orthorhombic Au4Si (#20)
functional: r2SCAN
ħω_p: 2.84 eV
RMS Fermi velocity: 7.73 ×10⁵ m/s
ρ·λ: 48.8 ×10⁻¹⁶ Ω m²
ω_p,min: 2.51 eV
ω_p,max: 3.03 eV
ρλ along the most favorable axis: 44.4 ×10⁻¹⁶ Ω m²